DFT results

RuCl4* → RuCl3* + Cl* on H-precovered, Al-terminated RuAl(100) (16.7 H/nm²), slab cell with a surface area of 1.07 nm²
functional: harmonic transition-state theory on optB88-vdW//rev-vdW-DF2
remark: the same calculation in rev-vdW-DF2 missed its lab check on clean surfaces' barriers; the layer rearranges into a higher form than its reference, and a lower one may exist; it may split as it lands; may be too fast, as any rise to the separated fragments isn't counted
log10 of the forward rate constant in s⁻¹ (200 °C): 5.7
log10 of the forward rate constant in s⁻¹ (300 °C): 7.0
log10 of the forward rate constant in s⁻¹ (400 °C): 7.9

hydroxylated wurtzite ZnO(0001), with 5.6 bridging OH per nm², Al atom (bonded to 3 Cl, and to 2 O of the surface) of intact adsorbed AlCl3, coverage 0.92 per nm²
functional: HSE06 ΔSCF on r2SCAN+rVV10 geometries
remark: its lab check passed, but had no case like this; the slab has an unscreened polarization field; partly dissociated, with a bond stretched by over 18%; the slab's own field lowers the top's lines by roughly 0.2 eV against the substrate's; its calibration, in a metal, may not carry over; at best metastable, as a reacted form is lower; a bond of the surface opens
core-level Al 2p3/2 binding energy (from the vacuum level of the adsorbate-free surface, calibrated to one measured line): 77.84 eV

aqueous cleavage of the Si-Si bond of SiH(NH2)2-SiH3 (a cluster model of silicon-rich nitride) by F⁻, 3 additional explicit water molecules, 1 M etchant, associative mechanism
functional: LC-ωPBE-D3(BJ)/SMD//B3LYP-D4
remark: this method missed its lab check; the change with temperature is unreliable
log10 of the Eyring rate per bond in s⁻¹ (80 °C, 1 mol/L of etchant): -0.1

amorphous InZnO_x (In/Zn = 1/1), O atom (neighbours Zn at 1.93 Å (which has 4 O), Zn at 1.95 Å (4 O), Zn at 1.98 Å (4 O), In at 2.29 Å (6 O)), defect-free, melt-quenched sample 5, broadened by 1 eV, energy scale aligned to the experimental peak of ZnO
functional: LAK with a full core hole on r2SCAN geometries
remark: such values missed their lab check; a learned potential made the glass
onset of the O K-edge absorption (where the cross-section reaches 0.25 Mb): 531.59 eV
centroid of the O K-edge absorption (over 528 to 548 eV): 538.68 eV
peak energy of the O K-edge absorption (1st of 4 peaks): 534.1 eV
peak energy of the O K-edge absorption (2nd of 4 peaks): 537.0 eV
peak energy of the O K-edge absorption (3rd of 4 peaks): 542.2 eV
peak energy of the O K-edge absorption (4th of 4 peaks): 545.4 eV

Cl transport along the Σ9 (221) symmetric [1-10]-tilt grain boundary in face-centered cubic Cu
functional: DFT (PBEsol)
remark: the same calculation in r2SCAN missed its lab check
energy of the substitutional Cl above the most stable state of Cl there: 0.00 eV
energy of the pair of substitutional Cl and a vacancy on Cu sites above the most stable state of Cl there: 0.07 eV
energy of the Cl interstitial or interstitialcy above the most stable state of Cl there: 0.66 eV

Ga1 N1, O_N–Fe_Ga complex, charge +1, spin 5/2, about Cs symmetry, nucleus: Ga with 4 N at 1.94 to 1.96 Å, 3.17 Å from the atom with the most spin, mean of 2 alike
functional: HSE06 hybrid DFT
quadrupole coupling eQVzz/h of ⁶⁹Ga: 5.94 MHz
field-gradient asymmetry η: 0.58
net spin on the atom (in its Voronoi cell): 0.009 electrons
net s spin on the atom (in its PAW sphere): 0.002 electrons
net p spin on the atom (in its PAW sphere): 0.004 electrons
net d spin on the atom (in its PAW sphere): 0.004 electrons

unsupported 6-cation-layer (010) slab cleaved from ferroelectric o-HfO2 (Pca21), polar axis c, 2×1 cell, bare, doped with 1 La for Hf and 1 interstitial H per 53 Å² cell, dopants in the middle layers
functional: LDA on r2SCAN+rVV10 geometries
remark: not checked against measurements
solution energy (taking up hexagonal La2O3 and H2O and giving off monoclinic HfO2): -0.672 eV per La

hydroxylated α-Al2O3(0001), with 15.3 bridging OH per nm², reaction O-AlEt2* + O3 → O-AlEt(CH2CH2-OOOH)* (oxidant's insertion; following O-H* + AlEt3 → O-AlEt2* + C2H6; the grafted Al is bonded to one O and one OH of the surface), 1.37 nm² cell
functional: RPBE//r2SCAN+rVV10
remark: not checked against measurements
reaction energy (from the separated reactants to the product): -1.48 eV
reaction energy (from the separated reactants to the product, at the best site found): -1.50 eV

AlN(0001) with 0.75 F per top-layer Al atom, N atom (bonded to 2 C and Hf, and to Al of the surface; one of 2 alike) of intact adsorbed Hf(NMe2)4, surface coverage 1.00 nm⁻²
functional: r2SCAN ΔSCF on r2SCAN+rVV10 geometries
remark: its lab check passed, but had no case like this; the slab has an unscreened polarization field; partly dissociated, with a bond stretched by over 18%; a bond of the surface opens
final-state (screening) part of the N 1s shift (relative to the substrate's own line): 0.31 eV

oxidative addition RhH(PF3)3(g) + CH4(g) → RhH2(CH3)(PF3)3(g)
functional: r2SCAN-D4//ωB97X-D3(BJ)
remark: the same calculation in ωB97M-V missed its lab check on transition metals' reaction enthalpies
reaction enthalpy at 298 K: 29.7 kJ/mol

a-WO3, reaction W-O + NH3 → W-NH2 + H-O of one molecule with one W-O bond, one typical bond, r = 1.93 Å, θ(W–O–W) = 109°, nearest neighbors of attacked W: 6 O, of leaving O: 2 W
functional: PBE0-D3(BJ) on r2SCAN+rVV10 geometries
remark: a learned potential made the glass; its cells are open ones, with large voids; the attacked bond doesn't fully break
theoretical gap of the cell at Γ (at the transition state): 3.99 eV
theoretical gap of the cell at Γ (in the product): 3.94 eV

Cl-terminated Si0.5Ge0.5(100)-(2×1) with one Cl per dimer atom, etch step (*Si)GeCl3 + *Ge-Cl → *Si + *Ge + GeCl4(g) (GeCl4 leaving, with a neighbour's Cl; once the site has reacted with 2 Cl2), at the Ge that starts bonded to Cl at 2.18, Cl at 2.18, Cl at 2.19, Cl at 2.78 and Si at 2.53 Å, whose 2.53 Å bond breaks, 1.22 nm² cell
functional: r2SCAN+rVV10
remark: this method missed its lab check on barriers; a higher saddle may lie on the way; includes the strain of a crowded layer; one random arrangement of the alloy; the saddle covers only a later part of the step
activation barrier (from the start of the path): 0.23 eV
overall barrier (largest rise from any state to a later one, desorption included): 0.26 eV

amorphous InGaO_x (In/Ga = 1/5), O atom (neighbours Ga at 1.84 Å (which has 4 O), Ga at 1.90 Å (5 O), In at 2.13 Å (5 O)), defect-free, melt-quenched sample 5, broadened by 1 eV, energy scale aligned to the experimental peak of ZnO
functional: r2SCAN with a full core hole
remark: such values missed their lab check; a learned potential made the glass
onset of the O K-edge absorption (where the cross-section reaches 0.25 Mb): 532.70 eV
centroid of the O K-edge absorption (over 528 to 548 eV): 538.29 eV
peak energy of the O K-edge absorption (1st of 2 peaks): 534.6 eV
peak energy of the O K-edge absorption (2nd of 2 peaks): 536.3 eV

a-InGaZnO4 (6.9 OH/nm²), Si atom (in Cl2Si; bonded to 2 Cl, and to 2 O of the surface) of the adsorbed product of the step O-H* + O-SiCl3* → (O)2SiCl2* + HCl (earlier: SiCl4 binds at O-H and loses Cl as HCl), surface coverage 0.86 nm⁻²
functional: r2SCAN ΔSCF on r2SCAN+rVV10 geometries
remark: its lab check passed, but had no case like this; one small patch, and a learned potential made the glass; the surface is metastable, as it has a lower form; the product may have lower forms
core-level Si 2p3/2 binding energy (from the vacuum level of the adsorbate-free surface, calibrated to one measured line): 107.44 eV

near-interface H interstitial in nitrided SiO2/4H-SiC on the polar faces, 4.7 Å into the 4H-SiC from interface 2, the C face, (000-1), of 4H-SiC against nitrided SiO2, bonded to 1 C at charge +1, bonded to 4 Si at charge -1
functional: HISS
remark: one site in one model; a metastable level in HSE06; the same calculation in HSE06 missed its lab check
transition level above valence band of 4H-SiC (+1/0): 2.73 eV

zero-bias junction of w-Al0.86Sc0.14N(0001) with N-terminated VN(111) on both sides, tFE = 8 cation layers, ordered alloy (minority-cation zigzag chains), B1-VN strained to match the FE, single domain, abrupt electrode/FE interfaces
functional: HSE06 band edges on the r2SCAN+rVV10 line-up
remark: this method missed its lab check; an electrode reconstructed
electron barrier (interface that the polarization points away from): 3.07 eV
electron barrier (interface that the polarization points toward): 3.25 eV
hole barrier (interface that the polarization points away from): 1.76 eV
hole barrier (interface that the polarization points toward): 1.59 eV